Calculated properties

| Crystal | Space group | Functional | Result |
|---|---|---|---|
| F12 Pa1 Pu2 | C2/m, monoclinic | r2SCAN+U | plasma frequency 0.13 eV; rms Fermi velocity 0.11 ×10⁵ m/s; resistivity times mean free path 353 ×10⁻¹⁶ Ω m²; lowest plasma frequency 0.10 eV; highest plasma frequency 0.15 eV; resistivity times mean free path along best axis 271 ×10⁻¹⁶ Ω m² |
| Sb8 Se9 | R3̄m, rhombohedral | r2SCAN+rVV10 | formation energy -0.23 eV/atom |